formula & symmetry & system & lab value & theory & remark & result \\
\hline
orthorhombic Ba$_{2}$BN$_{2}$F & Pnma & beryllium-on-boron substitution & - & DD-RSH-CAM & - & (0/-) acceptor level above the valence band 1.85 eV; (0/-) acceptor level below the conduction band 2.98 eV \\
zinc-blende GaN & F-43m & C on N's site & GaN (cubic, F-43m): defect level above the valence band = 215 meV (film, for C, shallow acceptor, C on N site, temperature-dependent photoluminescence) & r2SCAN with HSE06 band edges & further charges may be stable & (0/-) acceptor level above the valence band 1.20 eV; (0/-) acceptor level below the conduction band 1.80 eV \\
orthorhombic NaCdAs & Pnma & cadmium interstitial & - & r2SCAN with HSE06 band edges & further charges may be stable & (2+/+) double donor level above the valence band 0.23 eV; (2+/+) double donor level below the conduction band 0.01 eV; (+/0) donor level above the valence band 0.23 eV; (+/0) donor level below the conduction band 0.00 eV \\
SnSiSe3 & P21/c & In on Sn's site & - & r2SCAN+rVV10 with HSE06 band edges & - & (0/-) acceptor level above the valence band 0.89 eV; (0/-) acceptor level below the conduction band 1.32 eV \\
BaSi4O9 & P-6c2 & Al on Si's site, site 2c at 1/3 2/3 0 & - & r2SCAN with HSE06 band edges & further charges may be stable & (0/-) acceptor level above the valence band 1.49 eV; (0/-) acceptor level below the conduction band 4.70 eV \\
C8H7KO2S & P21/c & H vacancy, site 4e at 0.34 0.21 0.29 & - & r2SCAN+rVV10 with HSE06 band edges & - & (+/0) donor level above the valence band 1.91 eV; (+/0) donor level below the conduction band 2.40 eV; (0/-) acceptor level above the valence band 3.76 eV; (0/-) acceptor level below the conduction band 0.55 eV \\
wurtzite aluminium nitride & P6$_{3}$mc & oxygen-on-nitrogen substitution paired with a nitrogen interstitial & - & PBE0 & O_N–N_i(+3) is lower with its parts further apart; the host may rearrange around O_N–N_i(+3); O_N–N_i(+2) is lower with its parts further apart; the host may rearrange around O_N–N_i(+2) & (3+/2+) triple donor level above the valence band 0.50 eV \\
Zn2Te3O8 & C2/c & interstitial Te & - & r2SCAN with HSE06 band edges & further charges may be stable & (4+/2+) transition level above the valence band 1.64 eV; (4+/2+) transition level below the conduction band 3.11 eV; (2+/0) transition level above the valence band 2.23 eV; (2+/0) transition level below the conduction band 2.52 eV; (0/-) acceptor level above the valence band 3.10 eV; (0/-) acceptor level below the conduction band 1.65 eV \\